First-principles data

Q: What does PBEsol give for Co4CuAl5 (P4/mmm)?
A: The bulk modulus is 178 GPa.